Calculated properties

IrCo3Si4 in R3 (under uniaxial strain of -1% in the [0001] direction) was studied in SevenNet-0 (machine-learned potential), where its strain energy equals 0.780 meV per atom and its uniaxial stress σ (positive in tension) equals -2.166 GPa.

Hf2Zr2CN3 in R-3m (biaxially strained by -1.5% in the (0001) plane) was studied in PET-OMat-S (machine-learned potential), where its strain energy equals 7.711 meV per atom and its mean in-plane stress σ_∥ (positive = tensile) equals -6.912 GPa.

GaAlNP in P3m1 (biaxially strained by -0.8% in the (0001) plane) was studied in PBE+D3(BJ), where its strain energy equals 1.514 meV per atom and its mean in-plane stress σ_∥ (positive = tensile) equals -1.936 GPa.

Within vdW-DF, MnSe in R-3m (+2% (0001) biaxial strain, out-of-plane dimension fixed) (remark: doubtful: it includes the strain energy of another functional's geometry) is found to have a strain energy of -16.78 meV per atom.

Within PET-OMAD-S (machine-learned potential), KNaSbNbO6 in F-43m (biaxially strained by +3% in the (110) plane) is found to have a strain energy of 21.92 meV per atom and a mean in-plane stress σ_∥ (positive = tensile) of 8.998 GPa.

Cu2TlSe2 in I4/mmm (biaxially strained by -2.4% in the (100) plane) was studied in PET-MAD-S 1.6 (machine-learned potential), where its strain energy equals 5.363 meV per atom and its mean in-plane stress σ_∥ (positive = tensile) equals -1.730 GPa.

GeBr4 in P2_1/c (+4.5% (001) biaxial strain, out-of-plane dimension fixed) was studied in CHGNet 0.3.0+D3(BJ) (machine-learned potential), where its strain energy equals 6.132 meV per atom and its mean in-plane stress σ_∥ (positive = tensile) equals 0.507 GPa.

Within MACE-MPA-0 (machine-learned potential), K2Zn6O7 in P4_2/mnm (biaxially strained by -0.8% in the (001) plane) is found to have a strain energy of 0.694 meV per atom and a mean in-plane stress σ_∥ (positive = tensile) of -1.015 GPa.

Within r2SCAN, a sheet of MoSeTe (+4.8% biaxial strain in its plane) is found to have a strain energy of 55.73 meV per atom and an average in-plane stress σ_2D (+ tensile, − compressive) of 4.993 N/m.

YLuO3 in P3m1 (biaxially strained by +3.6% in the (0001) plane) was studied in PBE, where its strain energy equals 28.13 meV per atom and its mean in-plane stress σ_∥ (positive = tensile) equals 9.080 GPa.

Within rigid-ion Morse (force field), Zn2SnGeO6 in C2/m (under uniaxial strain of -1% in the [001] direction) is found to have a strain energy of 0.957 meV per atom and a uniaxial stress σ (positive in tension) of -2.689 GPa.

Cu3VSeS3 in R3m (biaxially strained by +2.25% in the (0001) plane) was studied in SevenNet-l3i5 (machine-learned potential), where its strain energy equals 3.901 meV per atom and its mean in-plane stress σ_∥ (positive = tensile) equals 1.353 GPa.

Within PBEsol, MgZn2O3 in P3m1 (biaxially strained by +3% in the (10-10) plane) is found to have a strain energy of 11.71 meV per atom and a mean in-plane stress σ_∥ (positive = tensile) of 5.403 GPa.

Within PBEsol+D3(BJ), SbSeI in Pnma (under uniaxial strain of +1% in the [100] direction) (remark: doubtful: it includes the strain energy of another functional's geometry) is found to have a strain energy of 2.255 meV per atom.

Within LDA, LaYGeI2 in R3m (biaxially strained by +3% in the (0001) plane) is found to have a strain energy of 14.12 meV per atom and a mean in-plane stress σ_∥ (positive = tensile) of 2.227 GPa.

K2MnF4 in I4/mmm (biaxially strained by -1% in the (001) plane) was studied in SevenNet-l3i5+D3(BJ) (machine-learned potential), where its strain energy equals 0.890 meV per atom and its mean in-plane stress σ_∥ (positive = tensile) equals -0.872 GPa.

LuTa3O9 in P2_1/m (biaxially strained by -0.75% in the (100) plane) was studied in PET-OMAD-S (machine-learned potential), where its strain energy equals 1.082 meV per atom and its mean in-plane stress σ_∥ (positive = tensile) equals -1.920 GPa.

Within GFN1-xTB (tight binding), B2NP in P3m1 (under uniaxial strain of -0.5% in the [1-100] direction) is found to have a strain energy of 0.292 meV per atom and a uniaxial stress σ (positive in tension) of -2.102 GPa.

InGaAl2N4 in I-4 (-2.4% uniaxial strain along [100]) was studied in LDA, where its strain energy equals 3.106 meV per atom and its uniaxial stress σ (positive in tension) equals -3.448 GPa.

TaNbSb2O10 in Pm (+2.4% (001) biaxial strain, out-of-plane dimension fixed) was studied in PBEsol, where its strain energy equals 18.65 meV per atom and its mean in-plane stress σ_∥ (positive = tensile) equals 9.675 GPa.

Within PBEsol, ZrTiNb2N4 in R3m (biaxially strained by +2% in the (0001) plane) (remark: doubtful) is found to have a strain energy of 11.79 meV per atom.

Within SevenNet-l3i5 (machine-learned potential), L12 MnNi3 in Pm-3m (-2.25% biaxial strain in the (001) plane) is found to have a strain energy of 7.390 meV per atom and a mean in-plane stress σ_∥ (positive = tensile) of -4.850 GPa.

TiMn2 Laves phase (biaxially strained by -2% in the (0001) plane) was studied in PBEsol (remark: doubtful), where its strain energy equals 11.65 meV per atom.

Within MACE-MPA-0 (machine-learned potential), HfTi2N3 in P-3m1 (biaxially strained by +1.6% in the (11-20) plane) is found to have a strain energy of 7.787 meV per atom and a mean in-plane stress σ_∥ (positive = tensile) of 7.390 GPa.